Simulation summary

BEEF-vdW run on Ag3CoCu2 [P3m1], (11-20)-oriented surface, thickness t = 6.8 Å (remark: doubtful: it includes the strain energy of another functional's geometry) finished: surface energy = 0.91 J/m2
HSE06 run on Se5SrY4 [C2/m], (100)-oriented surface, thickness t = 11.8 Å finished: calculated band gap = 0.00 eV
r²SCAN run on Fe3Pd3PtNi2 [Cm] finished: net magnetic moment = 1.38 μB/atom
r²SCAN run on As8Mo2NbTa [Pm] finished: volume = 17.6 Å³/atom
PBEsol run on C8MoSi7 [I-4m2], Ga replacing Si (site 2 of 2), 1 of 14 replaced finished: substitution energy = 0.84 eV
HSE06 run on FePt5 [P4/mmm], (110)-oriented surface, thickness t = 5.8 Å (remark: doubtful: it includes the strain energy of another functional's geometry) finished: surface energy = 2.04 J/m2
r²SCAN run on InGa6P4As3 [Cm], neutral P vacancy (site 2 of 4), 42-atom cell finished: mean outward shift of the defect site's first shell of neighbours = -0.114 Å, largest shift of a host atom = 0.553 Å
r²SCAN run on HfSiO4 [I41/amd], Mg substituting for Si, 1 in 6 finished: lattice constant a = 6.573 Å, lattice constant c = 6.104 Å, mean distance from the doped site to its 4 nearest neighbours = 1.839 Å, change in volume per atom = 2.856 %